DFT results

Ga$_{2}$Al$_{5}$As$_{2}$Sb$_{5}$ (space group R3m, no. 160), +1.2% uniaxial strain along [0001] by HSE06 → calculated band gap 1.0 eV
Sr$_{3}$CeHg$_{4}$ (space group Im-3m, no. 229) by LDA → calculated band gap 0.0 eV
GeSc2S4 (space group R3m) by HSE03 → calculated band gap 0.7 eV
SrCaCdAsSb (space group Cmc21), +2% uniaxial strain along [100] by LDA → calculated band gap 0.4 eV